formula & space group & case & functional & remark & result & experiment \\
\hline
zincblende AsB & - & Sb_B, sublattice concentration 1/27 & GFN1-xTB (tight binding) & - & theoretical largest eigenvalue gap in the neighborhood of the Fermi level 0.424 eV; theoretical energy of the lowest unoccupied state relative to the highest occupied state 0.296 eV & undoped AsB (zincblende, F-43m): band gap 1.82 eV \\
ScHfRhCo intermetallic & F-43m & (110) face, 4.5 Å thick film & DFT (r2SCAN) & - & DOS within ~0.2 eV of EF 0.822 states/eV per atom; spin polarisation near the Fermi level -34.35 %; largest local spin magnetic moment μ_spin 1.292 μ_B & - \\
La6As2P3Se & P-1 & Si substituting for As, 1 in 6 & r2SCAN+SOC & doubtful: the average over energy may be far from the value at the Fermi level itself, and can even change the other way & DOS within ~0.4 eV of EF 0.191 states/eV per atom & - \\
BaSrSbI & R3m & (11-20) surface, 7.3 Å film & DFT (PBEsol) & - & surface energy σ 0.6 J/m^2 & - \\
ordered Sr0.5Ca0.5O & I41/amd & - & MACE-MPA-0 (machine-learned potential) & - & cell volume per atom 16 Å³/atom & - \\
Ca8Rh intermetallic & Fm-3m & (111) face, 19.1 Å thick film & DFT (r2SCAN) & - & surface energy σ 0.4 J/m^2 & - \\
Zr5TaSi4 (zirconium tantalum silicide) & P4/m & Si_i⁰, 30-atom cell, μi = μi(pure element) & DFT (r2SCAN) & - & E_form 0.6 eV & - \\
CaFe2Si2 (calcium iron silicide) & I4/mmm & (101) face, 3.6 Å thick film & DFT (PBEsol) & - & surface energy σ 2.0 J/m^2 & - \\
SrLaIr intermetallic & P3m1 & La_i⁰, 27-atom cell, μi = μi(pure element) & DFT (PBEsol) & - & E_form 0.7 eV & - \\
β-cristobalite O2Si & I-42d & - & HISS & - & theoretical largest eigenvalue gap in the neighborhood of the Fermi level 8.551 eV; theoretical energy of the lowest unoccupied state relative to the highest occupied state 8.551 eV & O2Si (phase not stated): band gap 9.0 eV (300 K) \\
Br2CdCl2Na2 & Cmmm & - & DFT (PBEsol) & - & mass density 3.514 g/cm3; mean NN distance 2.731 Å; a-axis length 7.850 Å; cell parameter along the b axis 11.88 Å; cell length c 3.942 Å; mean Br–neighbor distance (4 nearest neighbors) 2.865 Å & - \\
BiInO3 (bismuth indium oxide) & Pnma & Tl_In, sublattice concentration 1/8 & B1WC & - & theoretical largest eigenvalue gap in the neighborhood of the Fermi level 3.213 eV; theoretical energy of the lowest unoccupied state relative to the highest occupied state 3.213 eV & - \\
Heusler AlCo2Ti & - & Ta_Co, doped with 12.5% tantalum & MVS & doubtful & net μ_spin per cell 5.992 μ_B & - \\
A15 V3Ge & Pm-3n & Sb substituting for Ge, 1 in 8 & DFT-LDA & - & DOS within ~0.4 eV of EF 1.265 states/eV per atom & - \\
Ba3La6Co2Cu intermetallic & P-31m & - & PET-OMat-S (machine-learned potential) & doubtful: the cell and its end members may not have kept one structure & enthalpy of mixing ΔH_mix from the P-3m1 end members BaLa2Co and BaLa2Cu -22.06 meV per atom & - \\
half-Heusler GePtTi & F-43m & Pb_Ge, sublattice concentration 1/8 & DD-RSH-CAM & - & theoretical largest eigenvalue gap in the neighborhood of the Fermi level 1.280 eV; theoretical energy of the lowest unoccupied state relative to the highest occupied state 1.280 eV & - \\